Calculated properties

r2SCAN+rVV10 run on Rb3Cl2F (Immm) finished: electrons per atom (filled shells, Rb 4p) = 6.0, band centre from the valence band top (filled shells, Rb 4p) = -8.20 eV, electrons per atom (filled shells, Cl 3p) = 5.8, band centre from the valence band top (filled shells, Cl 3p) = -0.41 eV, electrons per atom (filled shells, F 2p) = 5.8, band centre from the valence band top (filled shells, F 2p) = -0.73 eV
r2SCAN+rVV10 run on Ag3OsBr2Cl6 (C2/m, #12) finished: sizes of spin moments (with spin-orbit coupling, Os) = 1.19 μB
r²SCAN run on Nb6RuAu (Pm-3, #200), 197Au Mössbauer resonance finished: quadrupole splitting (Au) = 0.00 mm/s
r²SCAN run on Y3Ir2PdSn3 (P-62m, #189) finished: electrons per atom (filled shells, Sn 5s) = 1.3, band centre from the Fermi level (filled shells, Sn 5s) = -7.99 eV, electrons per atom (filled shells, Sn 5p) = 2.8, band centre from the Fermi level (filled shells, Sn 5p) = -3.07 eV
r²SCAN run on antiperovskite Li3HTe finished: electron density of states mass = 2.2 m_e, effective density of conduction states at 300 K = 8.2e+19 per cm³, distance to the next conduction band = 0.00 eV, hole mass = 0.39 m_e, hole density of states mass = 1.3 m_e, effective density of valence states at 300 K = 3.7e+19 per cm³
r²SCAN run on Mg3Zr3N (Fd-3m, #227) finished: electrons outside the atoms per formula unit = 1.05
r²SCAN run on PdAu4Zn (C2/m, #12) finished: elastic constant (C46) = 10.9 GPa
r²SCAN run on ZrNiGe (Pnma, #62) finished: mean Bader basin volume (Zr) = 14.0 Å³, mean Bader basin volume (Ni) = 13.9 Å³, mean Bader basin volume (Ge) = 18.7 Å³
r²SCAN run on SrRhGeSi2 (I4mm, #107) finished: shear modulus = 43.7 GPa, Young's modulus = 114 GPa, Poisson ratio = 0.31, density = 5.66 g/cm³, hydrostatic bulk modulus = 98.6 GPa, universal anisotropy index = 0.16
r²SCAN run on Fe3Pt12Al (P4/mmm) finished: field gradient Vzz (Al) = 0.09 ×10²¹ V/m², field gradient's asymmetry (Al) = 0.54, quadrupole coupling size (Al) = 0.308 MHz, highest NQR line (Al) = 0.088 MHz
r2SCAN+rVV10 run on AuSnSe2 (R-3m, #166) finished: plasma frequency = 3.28 eV, rms Fermi velocity = 5.13 ×10⁵ m/s, resistivity times mean free path = 24.2 ×10⁻¹⁶ Ω m², lowest plasma frequency = 2.85 eV, highest plasma frequency = 4.01 eV, resistivity times mean free path along best axis = 16.1 ×10⁻¹⁶ Ω m²
r²SCAN run on SrZr5N7 (Cmcm, #63) finished: volume = 13.2 Å³ per atom